r2SCAN+rVV10//rev-vdW-DF2 gives *CF3CHO → *CF3CO + *H on Ir(111) predosed with iodine to 2.9 atoms nm⁻² (1.03 nm² cell) (remark: the same calculation in rev-vdW-DF2 missed its lab check on clean surfaces' barriers; any barrier to entering the layer is left out; only an estimate, as no saddle converged) a transition-state energy referenced to the vapor-phase reactant of -1.47 eV.

r2SCAN+rVV10 gives the etch step (*N)3SiF + HCl(g) → (*N)2SiClF + *NH (HCl breaking the Si-N back bond) on a-Si3N4 with 4.3 NH2/nm² and 4.3 NH/nm² (at the Si that starts bonded to F at 1.60, N at 1.73, N at 1.76 and N at 1.78 Å, whose 1.73 Å bond breaks, 1.16 nm² cell) (remark: this method missed its lab check on barriers; a higher saddle may lie on the way; a lower path may exist; its edge-sharing tetrahedra may be unusually reactive; one patch of a glass that a learned potential made; one site of one small amorphous model; the surface is metastable, as it has a lower form) an ETS (relative to separated reactants) of 0.53 eV.

PBEsol ΔSCF on r2SCAN+rVV10 geometries predicts that a Cl atom (bonded to 3 W of the surface) of the adsorbed product of the step MoO2Cl2 → MoO2Cl* + Cl* on W(110) surface with a 1/2 ML (2×1) oxygen overlayer in threefold sites (coverage 0.88 per nm²) (remark: not checked against measurements; the product may have lower forms) has a Cl 2p3/2 BE shift (after adding the work function of the surface without adsorbates, reference: Cl attached to Mo in MoO2Cl2 vapor) of -2.14 eV.

r2SCAN+rVV10 predicts that the reaction OH* + H2O2 → OOH* + H2O (surface group's replacement) on hydroxylated α-Al2O3(0001) with 15.3 bridging OH per nm² (1.37 nm² cell) (remark: the product isn't quite the equation's) has a vacuum-aligned highest occupied eigenvalue of the slab in the final state without any gas-phase product of -5.39 eV, a vacuum-referenced LUMO level of the slab after the step and desorption of any gaseous product of -0.97 eV and a Δμz per cell (z outward, surface after the step minus surface before, any gaseous product removed) of -0.15 e Å.

a mean-field microkinetic model on rev-vdW-DF2 (worse than guessing on published processes) gives thermal ALD of HfSi on Si-terminated HfSi(210) (axes b < c < a) from Hf(N(CH3)2)3Cp, then Si3H8 (doses: 10 Pa for 2 s then 100 Pa for 10 s, with 5 s purges) (remark: this model missed its lab check; the model has no sink for the precursor's carbon, so any that stays limits growth; no growth of HfSi, with solid C favoured; that may be false, as this functional puts deposition too far uphill) a net growth per cycle of hafnium at a deposition temperature of 100 °C of 0.00 atoms/nm² and a net growth per cycle of silicon at a deposition temperature of 100 °C of 0.00 atoms/nm².

PBE0-D3(BJ) on r2SCAN+rVV10 geometries predicts that the reaction Si-O + HF → Si-F + H-O of one molecule with one Si-O bond in amorphous phase of CaMgSi2O6 (at one 1.91 Å bond picked for a low product, with the attacked Si bonded to 5 O, and the leaving O to 2 Si and 1 Mg at angles of 93° and 138° to the bond) (remark: the same calculation in r2SCAN+rVV10 missed its lab check on reaction energies; a learned potential made the glass; other bonds change too; the search is unsure in glasses with a metal; the molecule splits at another bond first) has a reaction energy relative to the gas-phase molecule and the pristine glass (negative = exothermic) of -1.27 eV.

binary-encounter-Bethe (BEB) theory on G0W0 levels//ωB97X-D3(BJ) predicts that gaseous MgBr2 (name: magnesium dibromide) (remark: not checked against measurements) has an incident electron energy at maximum ionization cross section of 56 eV.

LAK predicts that Al on Hf's site in a stack of monoclinic HfO2(010) between Mo(110) electrodes (8.2 Å from the electrode's outer plane at interface 1, in the monoclinic HfO2, at a site bonded to 7 O, 9.4×10¹³ per cm²) (remark: one site in one model) has a charge state of the defect when the electrode sets the Fermi level of -1 e, a number of electrons transferred from the defect to the electrode (Bader) of -0.26 and a Bader charge of the Al atom of 2.60 e.

DD-PBE0 on HSE06 geometries gives the vacancy–Al complex (V_{O}–Al_{Ge}) in quartz-type germania (charge 0, spin 1/2, about C1 symmetry, nucleus: O with 2 Ge at 1.74 to 1.76 Å, 1.76 Å from the atom with the most spin) an isotropic part of the ¹⁷O hyperfine tensor of -81.3 MHz, an anisotropic ¹⁷O hyperfine coupling constant b (A∥ = a + 2b) of -12.0 MHz, an electric quadrupole interaction constant eQV_zz/h of O-17 of -7.83 MHz and a spin-up minus spin-down electron count in the atom's Voronoi cell of 0.074 electrons.

r²SCAN gives an O atom (bonded to 1 Ga and 2 Zn; to 1 Ga and 3 Zn without the defect; 3.21 Å from the defect) at an O vacancy (charge +2; the missing O was bonded to 3 Ga; nearest metals Ga at 2.2 Å, Ga at 2.3 Å, Ga at 2.4 Å, Ga at 2.9 Å and Ga at 3.3 Å) in amorphous Ga-Zn-O with Ga:Zn = 5:1 (remark: not checked against measurements; a learned potential made the glass; without the cell's charged background, about 0.2 eV higher per unit of positive charge; with the core hole its sign may differ) an O 1s XPS binding energy shift (initial-state approximation) referenced to the mean of all O sites in the defect-free film of -0.44 eV and an initial-state contribution to the O 1s binding energy shift, referenced to the same atom with no defect present of -0.11 eV.

r2SCAN+rVV10 predicts that one H2O molecule on free-standing monolayer h-BN with a triangular 16-atom hole (ten B and six N) whose 12 rim atoms are replaced by O (the relaxed defect's two sides differ, and one is called the upper) (remark: r2SCAN+rVV10 missed its lab check on the few such cases measured) has an adsorption energy in the physisorption well on the upper side, negative if bound of -0.360 eV, an energy at the in-pore minimum relative to the free gas of -0.34 eV, a diffusion barrier through the layer from the upper-side physisorption well of 0.071 eV and an overall permeation barrier measured from the well inside the opening of 0.045 eV.

HSE gives a Si atom (bonded to 1 H at 1.46 Å and 3 O at 1.59 to 1.69 Å; bonded to the added H; 0.1 Å into the amorphous Al2O3 from the interface) at an O vacancy with added 2 H (charge +2; 0.4 Å into the amorphous Al2O3 from the interface) in a stack of amorphous Al2O3 on an amorphous SiO2 substrate (remark: one small model of the interface; includes a wider rearrangement of the stack) a ground-state intrinsic atomic orbital (IAO) charge on the silicon atom of 1.55 e.